Simulation summary

We ran r²SCAN on Zr2Ti3Nb (P-6m2) and found that its ρ is 6.063 g/cm³, its mean nearest-neighbour (NN) spacing is 2.806 Å, its lattice parameter a is 4.781 Å, its cell parameter along the c axis is 5.796 Å, its average nearest-neighbor distance around Ti (CN = 11) is 3.015 Å and its average nearest-neighbor distance around Nb (CN = 11) is 3.070 Å.

We ran r²SCAN on BaPbGe2 (C2/m) and found that its ρ is 7.128 g/cm³, its mean nearest-neighbour (NN) spacing is 2.993 Å, its lattice parameter a is 11.96 Å, its lattice parameter b is 7.117 Å, its cell parameter along the c axis is 8.900 Å and its β angle of the conventional unit cell is 115.3 deg.